Ni2AuAgIn4 (P2/m) by BEEF-vdW => density of states within about 0.2 eV of the Fermi energy 0.448 states/eV per atom
monoclinic P₄SO₆ (P2₁/c), at 3 gigapascals by r²SCAN+D3(BJ) => frequency of the lowest Γ-point optical mode (negative values denote imaginary frequencies) 57.79 cm^-1
monoclinic Nb₅Se₃S (Cm) by MACE-MPA-0 (machine-learned potential) => volume per atom 18.5 A^3/atom
Ge3SnS2Se2 (Pmm2) by r2SCAN meta-GGA => density 4.976 g/cm^3, mean nearest-neighbour (NN) spacing 2.584 Å, length of lattice vector a 3.846 Å, unit cell dimension b 5.664 Å, cell parameter along the c axis 8.559 Å, mean Ge-site bond distance (CN = 6) 2.865 Å
TiPdS2 (P-6m2) by PBEsol+SOC => density of states within about 0.2 eV of the Fermi energy 0.858 states/eV per atom
tetragonal RhNi₃Al₄ (P4/mmm) by RPA@r²SCAN => enthalpy of formation -0.72 eV/atom
tetragonal HfTiCoIn (P4mm) by DFT-LDA => net spin moment 0.00 Bohr magnetons per atom
orthorhombic BaScAuTe₃ (Cmcm) by PET-OMat-S+D3(BJ) (machine-learned potential) (remark: without LO-TO splitting) => highest optical phonon frequency at Γ 209 cm^-1